Computed values

At the r2SCAN level, TiRuRhIr (Pmmm) shows an average Bader volume of Ti of 8.6 Å3, an average Bader volume of Ru of 15.0 Å3, an average Bader volume of Rh of 15.2 Å3 and an average Bader volume of Ir of 17.5 Å3.

According to r²SCAN+rVV10, Rb3K3MgBr8 (R-3m) has a ΔEf of -1.91 eV per atom.

According to r2SCAN, Ca2MgAu4Ga3 (P-4m2) has a DOS at EF with SOC of 0.41 per eV per atom.

According to r2SCAN, Rb2LaSmO4 (P2/m) has an electron effective mass of 0.67 m₀.

According to r2SCAN, Y2Pd3Au2 (C2/m) has an interband ε2 at 3 eV of 12 and an interband ε2 at 5 eV of 9.0.

At the r²SCAN+rVV10 level, CaMg3Br8 (R-3m) shows a ΔEf of -1.84 eV per atom.

At the r²SCAN+rVV10 level, ordered Hf0.5Ti0.5S2 (P2/m) shows a bulk elastic modulus of 40 GPa.

At the r²SCAN+U level, CuMgMn4O8 (P1) shows a hull distance of 42 meV atom⁻¹ and a density of 4.78 g/cm3.

According to r2SCAN, Sc3NiSn2 (Pnma) has a nearest-neighbour bond length d(Ni–Sn) of 2.60 Å and a nearest-neighbour bond length d(Sc–Ni) of 2.73 Å.

According to r2SCAN, ordered PdZn2Ga0.5Al0.5 (P-6m2) has a C11 of 203 GPa, a C12 of 102 GPa, a C13 of 67.7 GPa, a C33 of 194 GPa and a C44 of 35.9 GPa.

At the r2SCAN level, Sc4AsS3 (Cmmm) shows a real part ε1 of the complex permittivity for 633 nm light of -0.56 and an imaginary permittivity ε″ at 633 nm of 2.4.

At the r²SCAN+rVV10 level, C14H4N2O8Pb2 (C2/c) shows a principal component of the electric field gradient at the lead site of -23.7 ×10²¹ V/m², an asymmetry parameter of the electric field gradient at Pb of 0.49, a principal component of the electric field gradient at the nitrogen site of -7.57 ×10²¹ V/m², an asymmetry parameter of the electric field gradient at N of 0.28, an absolute value of eQV_zz/h at the nitrogen nucleus of 3.74 MHz and a frequency of the uppermost N NQR line of 3.06 MHz.

At the r2SCAN level, Sr2BiInO6 (Pn-3) shows a Bi 6s electron count per atom (filled states) of 0.9, an occupied Bi 6s band centre relative to the VBM of -8.45 eV, a Bi 6p electron count per atom (filled states) of 1.1, an occupied Bi 6p band centre relative to the VBM of -3.75 eV, an In 5s electron count per atom (filled states) of 0.5 and an occupied In 5s band centre relative to the VBM of -5.23 eV.

At the r²SCAN+rVV10 level, Sr3Bi2F (Pnma) shows an average Bader charge of Sr of 1.44 e, an average Bader charge of Bi of -1.70 e and an average Bader charge of F of -0.91 e.

At the r2SCAN level, FrNb3O8 (Cmcm) shows a Nb 4d electron count per atom (filled states) of 2.5, an occupied Nb 4d band centre relative to the VBM of -3.24 eV, an O 2p electron count per atom (filled states) of 4.8 and an occupied O 2p band centre relative to the VBM of -2.04 eV.

At the r²SCAN+rVV10 shifted to the HSE06 gap level, C11H11N3O7 (P-1) shows a direct absorption edge (α = 1 μm⁻¹) of 4.40 eV, a theoretical absorption edge offset above Eg of 0.53 eV, a direct absorption edge (α = 10 μm⁻¹) of 4.83 eV, a direct absorption coefficient at 589 nm of 0.00 per μm and an ideal solar cell efficiency for a 0.5 μm thick absorber with direct absorption only of 0.0 %.

At the r2SCAN level, CaLaIr4 (F-43m) shows a DOS(EF) of 1.06 per eV per atom.

At the r2SCAN level, FeIr (Pm-3m) shows a theoretical band gap Eg of 0.00 eV.

According to r²SCAN+U shifted to the HSE06 gap, Ba2FeNbO6 (BFN) (Fm-3m) has a direct absorption edge (α = 10 μm⁻¹) of 3.69 eV, a direct absorption coefficient at 589 nm of 0.00 per μm and an ideal solar cell efficiency for a 0.5 μm thick absorber with direct absorption only of 1.7 %.

At the r²SCAN+rVV10 level, C11H11NO3 (P-1) shows an effective mass mn* for electrons 6° away from [10−1] of 1.6 m₀, an effective mass of conduction electrons along a direction inclined 26° to the reciprocal lattice vector a* of 4.8 m₀ and a me* at 3° from the (010) plane normal of 13 m₀.

At the r²SCAN+rVV10 shifted to the HSE06 gap level, NaHgPS4 (I-4) shows a n(E ⊥ c) at 589 nm of 2.33 and a RI at 589 nm (along c) of 2.24.

At the r2SCAN level, Y3CoNi3 (C2/m) shows an Y 4d electron count per atom (filled states) of 2.1, an Y 4d-band center vs. EF (occupied states) of -2.12 eV, a Co 3d electron count per atom (filled states) of 7.8, a Co 3d-band center vs. EF (occupied states) of -2.22 eV, a Ni 3d electron count per atom (filled states) of 8.9 and a Ni 3d-band center vs. EF (occupied states) of -1.96 eV.

At the r2SCAN level, PtCu5Zn6 (Immm) shows a cell volume per atom of 12.8 Å3/atom.

At the r2SCAN level, ordered BaMg0.2Zn0.8 (P4/mmm) shows a C11 of 37.1 GPa, a C12 of 12.7 GPa, a C13 of 14.4 GPa, a C33 of 34.6 GPa, a C44 of 17.7 GPa and a C66 of 17.1 GPa.